crystal	symmetry	case	method	result
trigonal CdCu6Ga2Mg3	P3m1	-	r2SCAN	density of states N(E) averaged over approximately E_F ± 0.4 eV 0.225 states/eV per atom; enthalpy of mixing ΔH_mix from the P63/mmc end members Mg2Cu3Ga and Cd2Cu3Ga -7.184 meV per atom
monoclinic S2SeTe5V2W2	Cm	-	LDA	density of states N(E) averaged over approximately E_F ± 0.4 eV 0.551 states/eV per atom
CdHgSeTe	P-4m2	S substituting for Te (next to 4 Hg), 1 in 8	PBEsol	substitutional energy -0.1 eV
hexagonal La3NiPd2Sn3 (10-10) surface	P-62m	6.6 Å thick layer	r2SCAN	density of states N(E) averaged over approximately E_F ± 0.2 eV 0.739 states/eV per atom
orthorhombic AgSSe2SrY	Cmcm	-	MS1	electron effective mass m* 0.64 m₀
KLiMnCl6	P312	neutral O interstitial, 27-atom cell	r2SCAN+rVV10	total spin moment per cell 11 μ_B; max. atomic spin moment m_s 2.983 μ_B
CoPdNi2	P4/mmm	(110) surface, 5.4 Å film	r2SCAN	net magnetization 1.0 μB/atom
cubic Fr2Se (110) surface	Fm-3m	8.9 Å thick layer	r2SCAN	computed minimum direct band gap 1.560 eV